First-principles data

one Co atom on free-standing pristine monolayer 1H-MoTe2, where it lands, in a periodic sheet of 63 atoms
functional: HSE06+rVV10 on r2SCAN+rVV10 geometries
highest filled level relative to the vacuum (on the atom's side): -4.29 eV
lowest empty level relative to the vacuum (on the atom's side): -3.68 eV

tetragonal Ti2N (P42/mnm, No. 136), fluorine trapped by the titanium vacancy, F coordination: 5 Ti + 2 N, incl. E_f of the Ti vacancy, μ_F from F2(g), μ_Ti from elemental Ti
functional: r2SCAN+rVV10 on rescaled r2SCAN geometries
remark: not checked against measurements
solution energy (without zero-point energy): -0.31 eV
solution energy (with zero-point energy from r2SCAN): -0.29 eV

Σ9 [1-10] ATGB with (111) and (-1-15) boundary planes in Al (fcc)
functional: PBEsol
remark: the same calculation in r2SCAN missed its lab check
grain boundary energy: 0.444 J/m²

freestanding Hf0.5Zr0.5O2 membrane with (001) faces and 4 cation layers, derived from the polar oIII polymorph (Pca2_1), c-axis polarization, alternating hafnium and zirconium planes, uptake of 2 H2O per face, negative face gaining 1 H⁺ from the positive face, both per 26 Å² cell
functional: r2SCAN+rVV10
remark: the same calculation in HSE06 missed its lab check; sensitive to the arrangement of H; the k-mesh can miss a band edge
ionisation energy (from the bulk band edge, polarization's positive face): 6.08 eV
ionisation energy (from the bulk band edge, polarization's negative face): 5.66 eV

clean GaN(10-10), reaction NH3(g) → NH2* + H* (dissociative adsorption; NH2 goes to the Al atom and H to the N atom) at two bonded surface atoms (bare Al and bare N), 1.32 nm² cell
functional: r2SCAN+rVV10
remark: not checked against measurements
adsorption energy before reaction (negative if bound): -2.02 eV

the aqueous equilibrium [In(H2O)6]³⁺ + C2H4N4 ⇌ [In(C2H4N4)(H2O)5]³⁺ + H2O, ligand, in any protonation state: 3-amino-1,2,4-triazole
functional: PBE0-D3(BJ)/SMD//B3LYP-D4 with 12 explicit outer waters
remark: the same calculation in ωB97M-V/SMD missed its lab check; the method's mean absolute error on like measurements is 2.2 log units
log10 of the binding constant at 25 °C: 3.4

clean (11-20) surface of GaN, reaction SiH2Cl2(g) → SiH2Cl* + Cl* (dissociative adsorption; SiH2Cl goes to the N atom and Cl to the Ga atom) at two bonded surface atoms (bare Ga and bare N), in-plane supercell area of 1.14 nm²
functional: r2SCAN+rVV10
remark: charges from the smooth valence density
total Bader charge of the atoms that came from the gas (with the products adsorbed): 0.18 e

single Al dopant replacing a host atom 2.5 Å under the Mo(111) surface
functional: rev-vdW-DF2
height of Al above the clean surface's top atoms: -2.51 Å
displacement of Al from the lattice site: 0.06 Å
distance from Al to the nearest Mo: 2.59 Å
Bader charge of Al: 1.17 e
largest displacement of a host atom: 0.08 Å

He + Ar system (two neutral atoms in free space), for the lowest state found, signed by the polarity of the argon end
functional: scalar-relativistic r2SCAN
dipole moment (1.2 Å apart): -0.97 D
dipole moment (1.3 Å apart): -0.76 D
dipole moment (1.4 Å apart): -0.61 D
dipole moment (1.5 Å apart): -0.49 D
dipole moment (1.6 Å apart): -0.40 D
dipole moment (1.8 Å apart): -0.26 D

otherwise clean Ge(001)-(2×1) surface, reaction I* + H* → HI(g) (recombinative desorption) at facing atoms of two dimer rows (Ge-I and Ge-H), A = 2.56 nm² per surface cell
functional: r2SCAN+rVV10
remark: this method missed its lab check on barriers; no saddle was found
activation barrier: 1.97 eV

Si(100)-(2×1), with one H on each dimer atom, surface Si atom (bonded to 3 Si, and to O of the adsorbate; level with the adsorbate-free surface's top heavy atom) beside reacted 2,2,6,6-tetramethyl-3,5-heptanedione (enol) (turned into C11H21O2 (with H from the slab, on Si)), coverage 0.42 per nm²
functional: HSE06 ΔSCF on r2SCAN+rVV10 geometries
remark: its lab check passed, but had no case like this; other products may be lower
core-level Si 2p3/2 binding energy (from the vacuum level of the adsorbate-free surface, calibrated to one measured line): 104.83 eV
core-level Si 2p3/2 binding-energy shift (relative to the substrate's own line): 0.92 eV

trimethylsiloxy-functionalized α-cristobalite SiO2(101) (2.4 OSiMe3 and 2.4 OH per nm²) with adsorbed CF3, coverage 0.61 per nm², reacted: split into C2H3F2 (with CH3 from the surface, unbound) and F (on Si), 1 C-F bond opened
functional: r2SCAN+rVV10
remark: not checked against measurements; one of several forms of this termination; other products may be lower
reactive adsorption energy from the gas (negative if exothermic): -2.29 eV

amorphous Al2O3 with 7.2 OH groups/nm², surface O atom (bonded to 3 Al; accepting an H bond from O; 2.9 Å below the adsorbate-free surface's top heavy atom) beside intact adsorbed SiH3Cl, adsorbed at an areal density of 0.90/nm²
functional: PBEsol ΔSCF on r2SCAN+rVV10 geometries
remark: its lab check passed, but had no case like this; one small patch, and a learned potential made the glass; the surface is metastable, as it has a lower form; a bond of the surface opens
core-level O 1s binding energy (from the vacuum level of the adsorbate-free surface, calibrated to one measured line): 536.10 eV
core-level O 1s binding-energy shift (relative to the substrate's own line): 0.06 eV

Al(CH3CH(CH2)CH3)2Cl adsorbed on Al/Ir-terminated IrAl(110)
functional: optB88-vdW//rev-vdW-DF2
remark: the same calculation in rev-vdW-DF2 missed its lab check; an adsorbate has partly split
adsorption energy (negative if bound): -2.26 eV
formation energy (against Al(s), CH4(g), HCl(g) and H2(g)): 1.51 eV

amorphous In-Ga-Zn oxide (In:Ga:Zn = 3:2:1), In atom (neighbours O at 2.11, 2.12, 2.13 and 2.23 Å; nearest metal Ga at 3.09 Å; 1.96 Å from the defect) with the most spin in its sphere at an O vacancy (charge +1; the missing O was bonded to 1 In, 2 Ga and 1 Zn; nearest metals In at 2.0 Å, Ga at 2.0 Å, Zn at 2.5 Å, Ga at 2.5 Å and Ga at 3.5 Å)
functional: r2SCAN
remark: a learned potential made the glass; this form is never the stable one in HSE06
net s spin on the atom (in its PAW sphere): 0.056 electrons
net p spin on the atom (in its PAW sphere): 0.072 electrons
net d spin on the atom (in its PAW sphere): 0.011 electrons

reaction Si3H8* + Cl* → SiH3SiH2SiH2* + HCl* on Si-terminated C54-TiSi2(111) precovered with 10.3 Cl per nm², in-plane cell area 1.36 nm²
functional: RPBE//rev-vdW-DF2
remark: the surface itself rearranges; the layer rearranges into a lower form than its reference; an adsorbed state may be short-lived; the layer has a lower arrangement that the search missed; the barrier may be too high, as the path starts above the reactants' lowest state; may include a further rebuilding of the surface
reverse activation barrier from the separately adsorbed products: 2.37 eV

single B_Ir defect on a site 2.2 Å under the stepped (211) surface of Ir, off-site relaxation of B
functional: rev-vdW-DF2
remark: metastable, as the impurity lies over 1 eV lower away from the site
height of B above the clean surface's top atoms: -1.76 Å
displacement of B from the lattice site: 1.01 Å
distance from B to the nearest Ir: 2.01 Å
Bader charge of B: 0.54 e
largest displacement of a host atom: 0.29 Å

t-phase ZrO2 (space group P42/nmc) with 9.38 cation% Ti, fully relaxed Zr29Ti3O64 supercell, one special quasi-random structure
functional: r2SCAN+rVV10
remark: not checked against measurements; the cell is held, and may deform if free
mean optical permittivity: 5.18

dissociation of adsorbed AlH(acac) into adsorbed AlH and adsorbed acetylacetonate on the (111) surface of Cu, acac: acetylacetonate
functional: harmonic transition-state theory on RPBE//rev-vdW-DF2
log10 of the forward rate constant in s⁻¹ (200 °C): -11.9
log10 of the forward rate constant in s⁻¹ (300 °C): -7.4
log10 of the forward rate constant in s⁻¹ (400 °C): -4.3
log10 of the backward rate constant in s⁻¹ (300 °C, per site at unit coverages): 11.6

bare amorphous InGaZnO4, etch step (*F)2(*O)2(*OH)Zn → the surface without it + ZnF2(g) (ZnF2 leaving; once the site has reacted with 2 HF), 1.16 nm² cell
functional: HSE06-D3(BJ)//r2SCAN+rVV10
remark: not checked against measurements; one patch of a glass that a learned potential made; other bonds change too
reaction energy (to the separated products): 2.82 eV

non-crystalline Si3N4 with areal densities of 4.3 fluorine atoms/nm² and 4.3 NH groups/nm², etch step (*N)3SiF + CHF3(g) → (*N)2SiF2 + *N(CHF2) (CHF3 breaking the Si-N back bond), Si center, neighbors before reaction F (1.58 Å), N (1.73 Å), N (1.77 Å) and N (1.80 Å), scission of the 1.73 Å bond, 1.16 nm² cell
functional: transition-state theory on r2SCAN+rVV10
remark: this method missed its lab check on barriers; a lower path may exist; its edge-sharing tetrahedra may be unusually reactive; one patch of a glass that a learned potential made; one site of one small amorphous model; the surface is metastable, as it has a lower form
log10 of the rate of crossing the barrier in s⁻¹ (from the gas at 1 Torr, per free site, 25 °C): -44.2
log10 of the rate of crossing the barrier in s⁻¹ (from the gas at 1 Torr, per free site, 250 °C): -24.3
log10 of the rate of crossing the barrier in s⁻¹ (from the gas at 1 Torr, per free site, 600 °C): -13.6
log10 of the rate constant of crossing the barrier in s⁻¹ (from the adsorbed state, 25 °C): -39.0
log10 of the rate constant of crossing the barrier in s⁻¹ (from the adsorbed state, 250 °C): -17.1
log10 of the rate constant of crossing the barrier in s⁻¹ (from the adsorbed state, 600 °C): -5.4

bare TiN(100), ordered monolayer of the carboxylic acid C13H10O2 (R-COOH → RCOO* + ½ H2, R = biphenyl-4-yl)
functional: optB88-vdW on rev-vdW-DF2 geometries
remark: this kind of calculation missed its lab check
packing density with the lowest energy per molecule (out of 3.2, 3.74 and 4.48): 4.48 molecules/nm²

amorphous HfO2 capacitor with W(110) electrodes and 6.2 excess O atoms per nm², Hf atom (bonded to 6 O at 2.04 to 2.43 Å; 3.2 Å into the amorphous HfO2 from the electrode's outer plane) in a stack
functional: r2SCAN
remark: one small model of the interface; the stack has a lower, rebuilt form
Bader charge of Hf (ground state): 2.65 e
gain of electrons on the atom with a core hole (in the bands within about 1 eV of the Fermi level): 0.49

baddeleyite-type HfO2, Rh_{i}, net magnetization 0 μB (q = +1), 1 μB (q = 0)
functional: HISS
remark: one charge is never the lowest (negative U); a lower electronic state was found; such values missed their lab check
vertical photoionization energy (electron release from charge 0): 3.13 eV

Pt in hcp Ru at the symmetric tilt grain boundary with boundary plane (10-12) and rotation axis [1-210], energetically preferred site, 0.69 nm² of boundary area per solute atom
functional: r2SCAN
shortest Pt-Ru distance from the solute: 2.60 Å
Bader charge of the Pt solute: -0.54 e
Voronoi volume of the Pt solute: 15.2 Å³

amorphous WO3 slab with a surface OH density of 4.1 per nm², modeling the native oxide on tungsten, reaction hexyne → C6H9* + H* (by C-H scission; hexyne = 3-hexyne), A = 1.46 nm² per cell
functional: rev-vdW-DF2//r2SCAN+rVV10
remark: r2SCAN+rVV10 missed its lab check on barriers; a lower path may exist; a spin crossing wasn't calculated; its electronic state is in doubt; one patch of a glass that a learned potential made
activation barrier (from the adsorbed state): 1.89 eV
transition-state energy (relative to the separated reactants): 1.06 eV

[SiO2(OH)2]²⁻ + C6H6O ⇌ [SiO2(C6H5O)(OH)]²⁻ + H2O in water, ligand, in any protonation state: phenolate
functional: PBE0-D3(BJ)/SMD//B3LYP-D4 with 12 explicit outer waters
remark: not checked against measurements, and ωB97M-V/SMD's mean absolute error on binding constants is 1.8 log units
log10 of the equilibrium constant at 25 °C: -2.8

reaction intermediate of AlF3 + AlH(CH3)2 → AlHF2 + Al(CH3)2F (ligand exchange, gas phase), 2S+1 = 1, both reactant-side and product-side bonds present
functional: ωB97X-D3(BJ)
Al-F distance (bond that the reaction breaks): 1.79 Å
Al-F Mayer bond order (bond that the reaction breaks): 0.64
Al-H distance (bond that the reaction breaks): 1.81 Å
Al-H Mayer bond order (bond that the reaction breaks): 0.41
Al-H distance (bond that the reaction forms): 1.68 Å
Al-H Mayer bond order (bond that the reaction forms): 0.55

AlF2I(ads) → AlFI(ads) + F(ads) on Al-terminated γ-TiAl(110)
functional: optB88-vdW//rev-vdW-DF2
remark: the same calculation in rev-vdW-DF2 missed its lab check
activation barrier from the adsorbed reactant: 0.66 eV
energy of the transition state relative to the gas-phase reactant: -1.65 eV

fragmentation of adsorbed CH2NH2 into CH2 and NH2 adspecies on Al-terminated Al3Ta(110)
functional: RPBE//rev-vdW-DF2
activation barrier from the adsorbed reactant: 1.53 eV

amorphous In-Ga-Zn-O (In:Ga:Zn = 1:3:6), O atom (bonded to 1 Ga and 3 Zn; 2.96 Å from the defect) at an O vacancy holding one H (charge -1; as H on metal; the missing O was bonded to 1 Ga and 3 Zn; nearest metals Ga at 1.8 Å, Zn at 1.9 Å, Zn at 2.2 Å, Zn at 2.6 Å and Zn at 3.3 Å)
functional: HSE06 on r2SCAN geometries
remark: such values missed their lab check; a learned potential made the glass; metals trap two of the electrons, and in HSE06 such forms are almost never as stable as charge +1
quadrupole coupling C_Q of ¹⁷O: 3.46 MHz

hexagonal Hf (P63/mmc, No. 194), (0001) I1 intrinsic stacking fault
functional: r2SCAN
remark: not checked against measurements
fault energy: 201 mJ/m²
fault energy before relaxation: 206 mJ/m²